DFT results

According to DFT (r2SCAN), Mn$_{2}$NiAl$_{3}$ [P4/mmm] has a calculated band gap of 0.00 eV.
At the DFT (r2SCAN) level, SrCa$_{3}$Al$_{8}$ [R3m] shows a states at the Fermi level of 0.43 per eV per atom.
At the r²SCAN shifted to the HSE06 gap level, YMoN$_{3}$ [Pmc2$_{1}$] shows a refractive index at 589 nm (along a) of 3.23, a refractive index at 589 nm (along b) of 3.38 and a refractive index at 589 nm (along c) of 2.95.
According to DFT (r2SCAN), Lu(OH)$_{3}$ (lutetium(III) hydroxide) [R-3] has an electrons per atom (filled shells, H 1s) of 0.3 and a band centre from the valence band top (filled shells, H 1s) of -5.04 eV.